formula & symmetry & system & theory & transition level above valence band (+2/0) [eV] & transition level below conduction band (+2/0) [eV] \\
\hline
monoclinic dicalcium hexaborate & P2_1/c, No. 14 & O vacancy (VO), Wyckoff 4e, x = 0.07, y = 0.2, z = 0.15 & DD-RSH-CAM & 5.80 & 4.16 \\